Calculated properties

With LDA, we obtain for Pb<sub>5</sub>C<sub>3</sub>Ge<sub>2</sub> (P3m1) (at 4.5 GPa) a density of states N(E) averaged over approximately E<sub>F</sub> ± 0.2 eV of 0.285 states/eV per atom.

With PBE, we obtain for RuCo<sub>2</sub>Cu (Imm2) (-4.5% uniaxial strain along [010]) a density of states N(E) averaged over approximately E<sub>F</sub> ± 0.2 eV of 1.212 states/eV per atom, an average v<sub>F</sub> of 2.205 10⁵ m/s, a spin polarization near E<sub>F</sub> of -0.66 % and a maximum site-projected spin moment of 1.207 μ_B.

Calculations on PbZnTe<sub>2</sub> (R-3m) with PBE yield a density of states N(E) averaged over approximately E<sub>F</sub> ± 0.2 eV of 0.174 states/eV per atom and an average v<sub>F</sub> of 5.476 10⁵ m/s.

With LDA, we obtain for Zr6CN3 (R3) a density of states N(E) averaged over approximately E<sub>F</sub> ± 0.2 eV of 0.623 states/eV per atom.